Computed values

optB86b-vdW predicts that the (110) MoCoSi surface [F-43m, #216] (film 9.7 angstroms in thickness) (remark: doubtful: it includes the strain energy of another functional's geometry) has a surface energy of 2.1 J m-2.
GGA-PBEsol predicts that substitutional Mg on the Ga site (MgGa) (site 2 of 4) in InGa2N3 [P3m1, #156] (sublattice concentration 1/12) (remark: doubtful) has a substitution energy E_sub of 0.7 eV.
GGA-PBE gives a neutral O interstitial in NbVN2 [Pmm2] (32-atom cell) a maximum atomic displacement in the host lattice of 0.682 Å.
GGA-PBEsol gives Sn5SiGe6 [P31m, #157] a heat of formation of 0.0 eV per atom.
HSE06 predicts that Y2Sc4AlGaN8 [Cmmm] has a calculated bandgap of 1.5 eV.
TASK predicts that a neutral Si vacancy in Mg2Si [Fm-3m] (24-atom cell) (remark: doubtful: the moment doesn't fit the electron count, so bands are partly filled on this k-mesh) has a cell spin magnetic moment of 0.963 μB and a maximum site-projected spin moment of 0.014 μB.
GGA-PBEsol predicts that a neutral O interstitial defect (O_i) in 2H-Ag (36-atom supercell, referenced to the pure elements) has a formation enthalpy of 0.3 eV.
PET-OMat-S (machine-learned potential) gives Co2NiFe [P4/mmm, #123] a transverse acoustic velocity vT in polycrystalline form of 3.070 km/s and a Debye temperature from elastic constants of 458.6 K.
Experimentally, TiO2 (phase not stated) has an electron affinity of 3.9 eV. RPBE+U predicts that the (010) TiO2 surface [Pnma, #62] (film 3.7 angstroms in thickness) has an EA of 3.4 eV.
LDA gives InGa3O6 [R3, #146] a volume of 10 Å^3/atom.
LDA predicts that a neutral Li self-interstitial (Li_i) in Sm-type Li (48-atom supercell, referenced to the pure elements) (remark: doubtful: it includes the strain energy of another functional's geometry) has a formation enthalpy of 0.5 eV.
GGA-PBEsol predicts that substitutional Ti on the Ta site (TiTa) (site 1 of 2) in TaSiC2 [P3m1, #156] (at a (0001) biaxial strain of +1.5% (ordered structure's axes), site fraction 1/8) has a N(E) within ~0.4 eV of EF of 0.242 states/eV per atom.
GGA-PBE predicts that the (100) HfPtGe2 surface [Pmn21, #31] (film 3.8 angstroms in thickness) (remark: doubtful: it includes the strain energy of another functional's geometry) has a surface energy of 1.1 J m-2.
MACE-MPA-0 (machine-learned potential) gives In3GaP4 [Amm2] a Debye temperature from elastic constants of 299.5 K.
HSE06+D3(BJ) gives a neutral Se-site vacancy (VSe) in antifluorite Li2Se (simulation box of 48 atoms) a calculated max. energy gap near EF of 1.883 eV and a calculated gap between the highest occupied and lowest unoccupied levels of 1.830 eV.
GGA-PBE predicts that the (010) WMo surface [Cmmm, #65] (film 6.7 angstroms in thickness) (remark: doubtful) has a N(E) within ~0.2 eV of EF of 0.886 states/eV per atom.
r²SCAN gives PtCu2Al2 [C2/m] a volume of 13 Å^3/atom.
GGA-PBEsol gives LuYO3 [C2/m] a reciprocal of the direction-averaged inverse hole effective mass of 0.888 m0.
BLYP predicts that substitutional Si on the P site (SiP) in zinc-blende GaP (sublattice concentration 1/16) (remark: doubtful: it includes the strain energy of another functional's geometry) has a substitution energy E_sub of 1.6 eV.
r²SCAN gives the (100) Cd2SeTe surface [Pmn21, #31] (film 6.7 angstroms in thickness) an ionization energy of 5.9 eV.
PET-OMat-S (machine-learned potential) predicts that a neutral Li interstitial defect (Li_i) in hexagonal ZnSe (selenium-rich, 36 atoms/cell) has a formation enthalpy of -0.2 eV.
HSE06@PBE gives NaLiO8Cl2 [Amm2] a calculated bandgap of 7.5 eV.
HSE06@PBE gives the (100) SnHfO4 surface [Cmmm, #65] (film 10.2 angstroms in thickness) a calculated bandgap of 2.9 eV.
AM05 gives Ba2CoCuO6 [P-3m1, #164] (remark: doubtful: it includes the strain energy of another functional's geometry) a heat of formation of -1.7 eV per atom.
optB88-vdW predicts that a freestanding sheet of InSbTe3 [R3m, #160] (2-layer slab) (remark: doubtful) has an EA of 3.8 eV.
GGA-PBEsol gives L10 MnGa a total magnetic moment per atom of 1.2 μB/atom.
GGA-PBE predicts that Mg3ZnSe4 [Pm-3m, #221] has a G_VRH of 39.45 GPa, an isotropic Young's modulus in the Voigt–Reuss–Hill (VRH) scheme of 97.84 GPa, a maximum zone-centre phonon frequency ω_max of the modelled cell of 212.8 cm⁻¹, a Poisson's ratio (Voigt–Reuss–Hill average) of 0.240, an isotropic aggregate VP of 5.011 km/s and a transverse acoustic velocity vT in polycrystalline form of 2.932 km/s.
r²SCAN predicts that WTiSi2 [P-6m2] has a N(E) within ~0.2 eV of EF of 0.410 states/eV per atom and a mean Fermi speed of 4.737 10⁵ m/s.
GGA-PBE predicts that hexagonal TiB2 has a N(E) within ~0.2 eV of EF of 0.127 states/eV per atom.
GGA-PBEsol predicts that substitutional Hf on the W site (HfW) in W2Mo3N5 [P-6m2, #187] (25% Hf doping) has a N(E) within ~0.4 eV of EF of 0.482 states/eV per atom.
GGA-PBE predicts that Al8P4SbAs3 [R3m] has a reciprocal of the direction-averaged inverse hole effective mass of 0.266 m0.
When WS2 (R3m) is measured, the smallest direct gap is 2.06 eV (3R, 77 K, A exciton transition energy, exciton binding not added). HSE03 predicts that rhombohedral WS2 has a calculated minimum direct band gap of 2.272 eV.